DFT results

adsorption system of CH2 on hydroxylated HfO2(-111) (monoclinic phase), 2.3 terminal and 2.3 bridging OH nm^-2 (coverage 0.76 × 10¹⁴ cm⁻², molecular state) was studied in rev-vdW-DF2//r²SCAN+rVV10 (remark: not checked against measurements; at best metastable, as a reacted form is lower in r2SCAN+rVV10; a bond of the surface opens), where its adsorption energy (negative if bound) equals -2.81 eV.

Within r²SCAN+rVV10//rev-vdW-DF2, an adlayer of Cp on Si-terminated IrSi(011) (axes b < a < c) (1.57 nm² surface supercell) (remark: not checked against measurements) is found to have a mean formation energy per adsorbate (0.6 per nm², against CH4(g) and H2(g)) of 5.38 eV, a mean formation energy per adsorbate (1.3 per nm², against CH4(g) and H2(g)) of 5.35 eV, a mean formation energy per adsorbate (1.9 per nm², against CH4(g) and H2(g)) of 5.35 eV, a mean formation energy per adsorbate (2.5 per nm², against CH4(g) and H2(g)) of 5.34 eV, a mean formation energy per adsorbate (3.2 per nm², against CH4(g) and H2(g)) of 5.61 eV and a mean formation energy per adsorbate (3.8 per nm², against CH4(g) and H2(g)) of 5.81 eV.

Within PBEsol on HSE06 geometries, a vacant O site in hexagonal lanthanum sesquioxide (P-3m1) (charge -1, spin 1/2, on the O site with 6 La at a mean 2.73 Å, about C3v symmetry, nucleus: O with 4 La at 2.31 to 2.42 Å, 2.42 Å from the atom with the most spin, mean of 3 alike) (remark: this charge is never the stable one; the defect's images may have set the spin's place) is found to have an isotropic ¹⁷O hyperfine coupling a of -0.23 MHz, an axial ¹⁷O hyperfine coupling b (A∥ = a + 2b) of -2.58 MHz, a quadrupole coupling eQVzz/h of ¹⁷O of 0.91 MHz and a net spin on the atom (in its Voronoi cell) of 0.058 electrons.

the formation of the NH3⁺/AuCl⁻ ion pair in electron collisions with free AuCl(NH3) molecules was studied in PBE0-D3(BJ)//ωB97X-D3(BJ) (remark: not checked against measurements), where its thermochemical threshold energy at 0 K equals 9.89 eV.

A substitutional C impurity at the O site in wurtzite zinc monoxide (charge state 0, Cs symmetry) was studied in HSE06 at r²SCAN's lattice, where its mean distance from C to 4 Zn neighbours (for the defect's C, 72-site cell, one k-point) equals 2.024 Å.

An O atom (of a hydroxyl; neighbours In at 2.21 Å (which has 6 O), In at 2.32 Å (6 O), In at 2.34 Å (5 O); H at 0.993 Å; 0.99 Å from the defect) at interstitial H (charge +1; as a hydroxyl; nearest metals In at 2.5 Å, Ga at 2.7 Å, In at 2.7 Å, In at 2.9 Å and Ga at 2.9 Å) in a-InGaZnO (In:Ga:Zn = 2:1:2) was studied in r2SCAN meta-GGA (remark: such values missed their lab check; a learned potential made the glass), where its quadrupole coupling C_Q of ¹⁷O equals -5.00 MHz and its field-gradient asymmetry η equals 0.51.

An O atom (bonded to 1 In, 1 Ga and 1 Zn; 3.34 Å from the defect) at interstitial H (charge +1; as a hydroxyl; nearest metals Ga at 2.3 Å, Zn at 2.4 Å, Ga at 3.3 Å, Zn at 3.3 Å and Zn at 3.4 Å) in a-InGaZnO (In:Ga:Zn = 1:3:2) was studied in r2SCAN meta-GGA (remark: not checked against measurements; a learned potential made the glass; without the cell's charged background, about 0.2 eV higher per unit of positive charge; with the core hole its sign may differ), where its initial-state O 1s binding-energy shift (relative to its element's mean in the defect-free film) equals -0.16 eV and its initial-state O 1s binding-energy shift (relative to the same atom without the defect) equals 0.00 eV.

Within HSE06 on r²SCAN geometries, a Zn atom (neighbours O at 2.00, 2.02, 2.12 and 2.39 Å; H at 1.62 Å; nearest metal Zn at 2.81 Å; 1.62 Å from the defect) at an O vacancy holding two H (charge 0; as two H on metals; the missing O was bonded to 1 In and 3 Zn; nearest metals Zn at 2.1 Å, Zn at 2.1 Å, Zn at 2.3 Å, In at 2.3 Å and Zn at 3.2 Å) in amorphous In-Zn-O with In:Zn = 1:3 (remark: such values missed their lab check; a learned potential made the glass) is found to have a quadrupole coupling C_Q of ⁶⁷Zn of -17.3 MHz and a field-gradient asymmetry η of 0.52.

a single F-for-O substitution in amorphous-phase InGaZnO4 (where the removed O had bonds to Zn (1.97 Å), Ga (2.01 Å) and In (2.11 and 2.54 Å)) was studied in HSE06 (relaxed in HSE06) (remark: a learned potential made the glass; not checked against measurements; one site in one model), where its reaction energy of filling the O vacancy (negative if favourable) (from ½F2, charge 0 when empty and +1 when filled, Fermi level at the conduction band minimum) equals -4.45 eV and its reaction energy of filling the O vacancy (negative if favourable) (from ½F2, charge +2 when empty and +1 when filled, Fermi level at the conduction band minimum) equals -4.96 eV.

Within LAK with a full core hole on r²SCAN geometries, an O atom (of a hydroxyl; neighbours Ga at 1.87 Å (which has 4 O), In at 2.21 Å (6 O), Zn at 2.30 Å (5 O); H at 0.977 Å; 0.98 Å from the defect) at interstitial H (charge +1; as a hydroxyl; nearest metals Ga at 2.4 Å, Zn at 2.7 Å, In at 2.7 Å, Ga at 2.8 Å and In at 3.0 Å) in a-InGaZnO (In:Ga:Zn = 1:2:1) (broadening of 1 eV, energy axis shifted so the ZnO peak matches experiment) (remark: such values missed their lab check; a learned potential made the glass) is found to have an onset of the O K-edge absorption (where the cross-section reaches 0.25 Mb) of 534.23 eV, a centroid of the O K-edge absorption (over 528 to 548 eV) of 539.41 eV, a peak energy of the O K-edge absorption (1st of 2 peaks) of 536.2 eV and a peak energy of the O K-edge absorption (2nd of 2 peaks) of 541.6 eV.

a perovskite cell of 4 SrTiO3 units with 3 of its strontium atoms replaced by barium (lowest arrangement found, (001) film at 0% biaxial strain, space group Pm, pseudocubic axes a ≤ b) was studied in DFT-LDA (remark: not checked against measurements; for one orientation of the dopants; the cell is polar, so this may be a frozen ferroelectric's response; omits the quantum motion that keeps real SrTiO3 non-polar; includes local shifts around the defects), where its ionic polarization from formal charges equals 15.2 μC/cm².

Within rev-vdW-DF2, the elementary step CCHCHC(C)CHC* + * → CCHCHCC* + CHC* on Rh(211) (remark: this method missed its lab check) is found to have an activation barrier from the adsorbed reactant of 1.13 eV.